ordered Cd0.75Hg0.25Te (Pm) was studied in TM (remark: doubtful: it includes the strain energy of another functional's geometry), where its enthalpy of formation equals -0.26 eV atom⁻¹.
Within TM, MgLaZn2In (I-4m2) (remark: doubtful: the cell isn't fully relaxed) is found to have a V/N of 21.8 Å³ per atom.